{"compound": "calcium zinc selenide CaZnSe2", "space_group": "P-4m2, No. 115", "method": "r²SCAN+rVV10, without spin-orbit coupling, at 300 K", "density-of-states mass of the electrons [mₑ]": 0.22, "density-of-states mass of the holes [mₑ]": 3.64}
{"compound": "silver metasilicate", "space_group": "P212121, No. 19", "method": "hybrid DFT (HSE06)", "computed least direct gap [eV]": 2.03, "computed band gap with spin-orbit coupling [eV]": 2.01}
{"compound": "Ba8CrNb7O28", "space_group": "Cm", "method": "DFT (r2SCAN)", "remark": "the magnetic order is undecided", "largest atomic moment [μB]": 0.73, "magnetisation [T]": 0.01, "lead of parallel spins over the best other order [meV per magnetic atom]": 0.0}
{"compound": "Mg3In2S6", "space_group": "C2/m", "method": "DFT (r2SCAN)", "electronic permittivity by r2SCAN": 6.06}
{"compound": "NiWO4", "space_group": "P21/c", "system": "(10-1) surface", "method": "r²SCAN+U+rVV10", "surface energy [J/m2]": 0.97}
{"compound": "Ba3Y2O6", "space_group": "I4/mmm", "system": "(101) surface", "method": "DFT (r2SCAN)", "ionization energy [eV]": 4.15}
{"compound": "Cr8Mo7SbF48", "space_group": "R-3", "method": "r²SCAN+U", "bulk modulus [GPa]": 31}
{"compound": "BaSrSiS4", "space_group": "Pnma", "method": "hybrid DFT (HSE06)", "computed band gap [eV]": 4.00}
{"compound": "W8Sc7LaSr16O48", "space_group": "P-1, No. 2", "method": "r²SCAN+U", "remark": "the magnetic order is undecided", "largest atomic moment [μB]": 0.44, "magnetisation [T]": 0.09, "lead of parallel spins over the best other order [meV per magnetic atom]": 0.0}
{"compound": "Sc3AsTe2", "space_group": "C2/m, No. 12", "system": "(131) facet", "method": "r²SCAN+rVV10", "surface energy [J/m2]": 0.66}
{"compound": "Ti3CBi", "space_group": "Cmcm, No. 63", "system": "(010) facet", "method": "r²SCAN+rVV10", "work function [eV]": 4.31}
{"compound": "ordered CdTe0.2Se0.8", "space_group": "R3m, No. 160", "system": "(11-20) facet", "method": "DFT (r2SCAN)", "surface energy [J/m2]": 0.32}
{"compound": "1T-platinum ditelluride", "method": "rev-vdW-DF2", "mean surface energy of the equilibrium shape [J/m²]": 0.51, "share of the equilibrium shape on its main form of face [%]": 37, "flatness of the equilibrium shape": 2.36, "elongation of the equilibrium shape": 1, "sphericity of the equilibrium shape": 0.81, "formation energy of a 5 nm particle [eV per atom]": -0.262}
{"compound": "SnHgCu2Se2S2", "space_group": "C2, No. 5", "system": "interstitial Cu (Cu(i))", "method": "a hydrogen-like model (on r²SCAN's band mass)", "remark": "a hydrogen-like estimate", "defect's donor level, below the conduction-band bottom [eV]": 0.00, "defect's deepest level, from the nearer band edge [eV]": 0.00}
{"compound": "zirconium zinc oxide Zr4ZnO2", "space_group": "Cmcm, No. 63", "system": "(001) facet", "method": "DFT (r2SCAN)", "surface energy [J/m2]": 1.56}
{"compound": "Mn7Fe3", "space_group": "P21", "method": "DFT (r2SCAN)", "volume [Å³/atom]": 13.5}